Computed values

| Compound | Symmetry | Case | Theory | Remark | Result |
|---|---|---|---|---|---|
| orthorhombic ordered In0.625Ga0.375P0.75Sb0.25 | Fmm2, orthorhombic | Sn_In (next to 4 P), 1 in 10 | PBEsol | - | computed energy separation between the highest filled and lowest empty states 0.000 eV |
| Mg3Al2GeO8 | Cm | neutral O vacancy (site 6 of 8), 28-atom cell | GW (G₀W₀@r²SCAN) | - | computed energy separation between the highest filled and lowest empty states 2.660 eV |
| trigonal Zr2TiS6 | P-3m1, trigonal | Vac_Zr×, 36-atom cell | BEEF-vdW | doubtful: the moment doesn't fit the electron count, so bands are partly filled on this k-mesh | computed energy separation between the highest filled and lowest empty states 0.000 eV |
| HgGa4Sb4Se | Cm | - | r²SCAN+SOC | - | computed energy separation between the highest filled and lowest empty states 0.000 eV |
| monoclinic Cu2CrGaO4 | C2/m, monoclinic | Ni_Cu, 1 in 8 | DD-r²SCANH | - | computed energy separation between the highest filled and lowest empty states 1.782 eV; total spin moment ms of the cell 1 Bohr magnetons; highest spin moment of any atom 2.601 Bohr magnetons |
| zinc-blende InP | - | Co_In, 1 in 16 | optB88-vdW | - | computed energy separation between the highest filled and lowest empty states 0.000 eV |
| orthorhombic ordered Sn0.0625Si0.4375Ge0.5 | Amm2, orthorhombic | Vac_Si× (site 4 of 4), 32-atom cell | EV93 | - | computed energy separation between the highest filled and lowest empty states 0.000 eV |
| trigonal In2Ga4PSb5 | P3m1, trigonal | As_Sb (site 1 of 5), 1 in 20 | r2SCAN | - | computed energy separation between the highest filled and lowest empty states 0.000 eV |
| hexagonal ordered Cs0.5Rb0.5LaO2 | P-6m2, hexagonal | Vac_Cs×, 32-atom cell | DD-r²SCANH | - | computed energy separation between the highest filled and lowest empty states 0.000 eV; total spin moment ms of the cell 1 Bohr magnetons; highest spin moment of any atom 0.085 Bohr magnetons |
| kesterite-type Cu2ZnSnSe4 | - | Pt_Sn, 1 in 5 | r2SCAN | - | computed energy separation between the highest filled and lowest empty states 0.000 eV |
| monoclinic Y2VO5 | C2/c, monoclinic | - | GW (G₀W₀@r²SCAN) | - | computed energy separation between the highest filled and lowest empty states 2.462 eV |
| orthorhombic Al6P2As3Sb | Pmm2, orthorhombic | Vac_As× (site 2 of 3), 24-atom cell | HSE06 | - | computed energy separation between the highest filled and lowest empty states 0.000 eV |